Simulation summary

formula & space group & system & method & density of states within about 0.2 eV of the Fermi level [states/eV per atom] \\
\hline
orthorhombic TaIr$_5$ & Cmmm & - & r²SCAN & 0.554 \\
(110) tetragonal Hf$_2$MoPd surface & P4/mmm & t$_{film}$ = 7.0 Å & MS1 & 1.024 \\
tetragonal Pd$_7$In & I4/mmm & - & HSE06 & 0.800 \\
Ti4InC2P & P-6m2 & (11-20) surface, 6.2 Å film & LDA & 0.664 \\
(10-11) rhombohedral Ta$_2$W$_3$ surface & R-3m & t$_{film}$ = 15.0 Å & vdW-DF-cx & 0.642 \\
HfRhPtIn & - & (100) film, about 8 Å thick & mBEEF & 0.604 \\
(10-10) hexagonal Zr$_6$ZnSb$_2$ surface & P-62m & t$_{film}$ = 13.2 Å & r²SCAN & 0.931 \\
Pt4In & Imma & - & PBEsol & 0.648 \\